CaGaO(BO₃) (space group Ccc2), Mg atom occupying a Ga lattice site by r2SCAN with HSE06 band edges (remark: further charges may be stable) → Franck–Condon shift for electron capture at charge 0 1.24 eV
CuMg₂GaSe₄ (space group I4̄2m), Li atom occupying a Mg lattice site by r2SCAN with HSE06 band edges (remark: further charges may be stable) → Franck–Condon shift for electron capture at charge 0 0.15 eV, vertical emission energy for radiative electron capture by the 0 state 1.57 eV, emission bandwidth at 300 K for electron capture by a center of charge 0 0.20 eV